Calculated properties

Hf₂Nb₃C₂N₃ (C2/m), (100) slab, 4.6 Å film by PET-OMAD-S (machine-learned potential) => surface energy 3.87 J m⁻²
ScSbSe (P4/nmm), (110) slab, 8.0 Å film by PET-OMat-S (machine-learned potential) => surface energy 0.40 J m⁻²
InAu3Sn (Pmmn), (100) surface, 7.4 Å film by MS1 (remark: doubtful: it includes the strain energy of another functional's geometry) => surface energy 0.64 J m⁻²
L12 TaIr₃, (311) slab, 4.7 Å film by MS-PBEl (remark: doubtful: it includes the strain energy of another functional's geometry) => surface energy 3.41 J m⁻²